Computed values

Formula & Case & Method & Remark & Distance of the departing oxygen atom from the attacked magnesium atom [angstrom] & Distance between the attacked Mg and the N of the molecule [angstrom] & Distance of the transferred hydrogen atom from the molecule's nitrogen atom [angstrom] & Interatomic distance between the departing O and the migrating H [angstrom] \\
\hline
amorphous CaMgSi2O6 & reaction Mg-O + NH3 → Mg-NH2 + H-O of one molecule with one Mg-O bond, at one 2.19 Å bond picked as typical, with the attacked Mg bonded to 6 O, and the leaving O to 1 Si, 2 Mg and 1 Ca at angles of 93°, 113° and 138° to the bond, in the product & r2SCAN+rVV10 & a learned potential made the glass; other bonds change too & 3.12 & 2.04 & 1.82 & 1.00 \\